Computed values

Formula; Symmetry; System; Method; Remark; Result; experiment
L12 FePd3; -; -; hybrid DFT (HSE06); -; net magnetic moment μ 1.16 μB/atom; saturation moment per atom = 1.1 μB (Cu3Au type, atomically ordered, low temperature)
Cd4SSeTe2; P-42m, no. 111; -; DFT (LDA); -; "C13 45.13 GPa; C33 63.77 GPa; C44 20.78 GPa; ν_VRH 0.363; aggregate compressional wave velocity VP 3.564 km s⁻¹; transverse elastic wave velocity in the polycrystal 1.654 km s⁻¹"; -
AlB2-type Si2Y; -; [0001]–[1-100] shear strain: +1.2%; vdW-DF-cx; without LO-TO splitting; highest optical phonon frequency at Γ 415 cm⁻¹; -
AlBGaP3; P3m1, no. 156; at p = 16 GPa; DFT (r2SCAN); -; volumetric strain -11.68 %; -
SnSi7; P-4m2; +1.2% biaxial strain in the (001) plane; PET-MAD-S 1.6 (machine-learned potential); -; atomic volume 22.1 Å³/atom; -
Mg-Y-Al compound MgY2Al7; P-4m2, no. 115; -; DFT (r2SCAN); doubtful; DOS near EF (about ±0.2 eV) 0.405 states/eV per atom; -
Ir-In compound IrIn; Pm-3m, no. 221; -; PET-OMAD-S (machine-learned potential); -; highest Γ-point phonon frequency of the simulation cell 201.0 cm⁻¹; -
AsLa2O2; I4/mmm, no. 139; -; DFT (PBEsol); -; "density ρ 6.156 g/cm³; average nearest-neighbour interatomic distance 2.564 Å; lattice constant a 3.941 Å; lattice parameter c 13.36 Å; La-site bond length averaged over the 4 nearest neighbours 2.335 Å"; -
BaSr2W2O9; R3m; -; SOGGA11; doubtful; directionally averaged hole effective mass (harmonic mean) 1.692 m0; -
MgCdZn4O6 (magnesium cadmium zinc oxide); P3m1, no. 156; -; DFT (PBEsol); -; formation energy from the elements -1.57 eV atom⁻¹; -
Hf3N (hafnium nitride); R-3c, no. 167; -; PET-MAD-S 1.6 (machine-learned potential); -; formation energy from the elements -1.07 eV atom⁻¹; -
Al4As3Sb; Pmm2, no. 25; -; PET-OMAD-S+D3(BJ) (machine-learned potential); -; formation energy from the elements -0.26 eV atom⁻¹; -
CuO2Rb5Te; P4/mmm, no. 123; -; hybrid DFT (HSE06); -; atomic volume 33.1 Å³/atom; -
Ru-Al-Ga compound Ru2AlGa; P4/mmm, no. 123; -; DFT (r2SCAN); -; formation energy from the elements -0.53 eV atom⁻¹; -
K2CdBr4; C2/m; -; LAK; doubtful: it includes the strain energy of another functional's geometry; formation energy from the elements -1.75 eV atom⁻¹; -
TiNb2Sb (titanium niobium antimonide); P4_2/mmc, no. 131; -; DFT (PBEsol); -; formation energy from the elements -0.35 eV atom⁻¹; -
InAlN2 (indium aluminum nitride); P3m1, no. 156; ε_biax = +0.5% in the (11-20) plane; TPSS; -; calculated VBM–CBM gap 0.83 eV; Al0.5In0.5N (alloy, wurtzite, P63mc): optical gap = 2.56 eV (film, sputtered on sapphire, degenerate n-type 10^20-10^21 cm-3, Burstein-Moss shifted)
Al4Br4S2SeTe; P1, no. 1; -; HSE06+D3; -; atomic volume 30.3 Å³/atom; -
Cd2BiSbO6; R-3; -; HISS; -; atomic volume 13.4 Å³/atom; -
BrHIRb; Pm, no. 6; -; DFT (PBEsol); -; atomic volume 40.6 Å³/atom; -
V2Co3Ni; Cmmm; at 5 GPa; DFT (r2SCAN); without LO-TO splitting; highest optical phonon frequency at Γ 323 cm⁻¹; -
LaFCl2; P63/mmc; -; rVV10; -; formation energy from the elements -3.20 eV atom⁻¹; -
Ca2SnSe4 (calcium tin selenide); Pbam, no. 55; -; vdW-DF-cx; doubtful: the gap is so narrow that the bands may be crossed or inverted; calculated VBM–CBM gap 0.02 eV; -
IK2O6Y; Fm-3m, no. 225; ε_biax = +3% in the (001) plane; DFT (PBEsol); -; "E_strained − E_unstrained 20.27 meV/atom; direction-averaged in-plane stress σip (positive for tension) 7.438 GPa"; -